- monoclinic strontium hafnium rhenium oxide Sr2HfReO6 (space group P2_1/c): r2SCAN formation energy -3.0 eV per atom
- hexagonal gadolinium tantalum boride GdTaB4 (space group P6/mmm): r2SCAN formation energy -0.7 eV per atom
- orthorhombic lithium yttrium silicide Li2YSi (space group Cmcm): PBE formation energy -0.3 eV per atom
- monoclinic strontium bismuth uranium telluride Sr2BiUTe2 (space group C2/m): PBE formation energy -1.0 eV per atom
- monoclinic P2NHF4 (space group C2/c): r²SCAN+D4 formation energy -1.8 eV per atom
- Cu2BI5 (space group P1), no spin: HSE06+D3 formation energy -0.1 eV per atom
- monoclinic rubidium silver titanium fluoride RbAgTiF7 (space group P2_1): r²SCAN+U formation energy -2.9 eV per atom
- orthorhombic corrosive sublimate (space group Pnma): rev-vdW-DF2 formation energy -0.7 eV per atom [experiment: formation enthalpy = -224 kJ/mol (298 K)]
- tetragonal bismuth copper fluoride BiCuF6 (space group P4_2/m): r2SCAN formation energy -2.1 eV per atom
- tetragonal barium nickel oxide BaNi2O2 (space group I4_1/amd): r2SCAN formation energy -1.4 eV per atom
- monoclinic calcium vanadium oxide Ca2V3O8 (space group C2/m): r²SCAN+U formation energy -2.8 eV per atom
- tetragonal BaIrGe2As (space group I4mm): r2SCAN formation energy -0.7 eV per atom
- cubic indium titanium chloride In2TiCl6 (space group Fm-3m): PBE formation energy -1.3 eV per atom
- tetragonal platinum vanadium oxide PtVO4 (space group I4_1md): PBE+U formation energy -1.7 eV per atom
- tetragonal rubidium manganese zinc arsenide RbMn2Zn2As3 (space group P-4m2): r²SCAN+rVV10 formation energy -0.5 eV per atom
- KFeCl4 (space group I-4): r²SCAN+U formation energy -1.5 eV per atom
- tetragonal Mn2CoGa intermetallic (space group P4_122): r2SCAN formation energy -0.1 eV per atom
- Na3LaI3Br3 (space group P21/c): r²SCAN+rVV10 formation energy -1.7 eV per atom
- monoclinic sodium nickel palladium fluoride Na2NiPdF6 (space group P2_1/c): r²SCAN+U formation energy -2.3 eV per atom
- ZrIBr (space group P21/m), no spin: HSEsol formation energy -1.3 eV per atom
- tetragonal Nb4SiSb2 (space group I4/mcm): r²SCAN+rVV10 formation energy -0.5 eV per atom
- orthorhombic ordered Cd0.5Zn0.5S (space group Pmc2_1): r²SCAN+rVV10 formation energy -0.9 eV per atom
- monoclinic sodium calcium titanium oxide NaCa3TiO5 (space group C2/m): r2SCAN formation energy -3.0 eV per atom
- Cs3CuF6 (space group Fm-3m): PBE formation energy -2.3 eV per atom
- rhombohedral lithium lanthanum telluride Li4LaTe3 (space group R-3m): PBE formation energy -1.1 eV per atom
- trigonal chromium protactinium technetium oxide CrPaTcO6 (space group P312): r²SCAN+U formation energy -2.8 eV per atom
- monoclinic calcium metaborate (space group C2): r2SCAN formation energy -2.9 eV per atom [experiment: CaB2O4 (Pbcn): formation enthalpy = -2030.9 kJ/mol, or -3.007 eV/atom (single crystal, 298 K)]
- monoclinic SiCCl2F6 (space group P2_1): r²SCAN+rVV10 formation energy -2.3 eV per atom
- rhombohedral strontium bismuth fluoride SrBi2F8 (space group R-3m): PBE0 formation energy -2.9 eV per atom
- tetragonal cesium lithium cadmium sulfide CsLi3Cd2S4 (space group I-4m2): HSE06 formation energy -1.2 eV per atom
- TlAsO3 (space group Pbcm): PBE formation energy -1.1 eV per atom
- Cu9O8 (space group P-1): r2SCAN formation energy -0.7 eV per atom